LAK on r2SCAN geometries run on a-InGaZnO4 model prepared by cooling at 270 K/ps, O atom (bonded to 1 In, 2 Ga and 1 Zn; 2.69 Å from the defect) at interstitial H (charge -1; as a hydroxyl; nearest metals Ga at 2.5 Å, Ga at 2.6 Å, Zn at 2.6 Å, In at 2.7 Å and Ga at 2.8 Å) (remark: such values missed their lab check; a learned potential made the glass; it may ionize in a larger cell; metals trap two of the electrons, and in HSE06 such forms are almost never as stable as charge +1; includes a lasting rearrangement of the glass) finished: quadrupole coupling C_Q of ¹⁷O = -2.10 MHz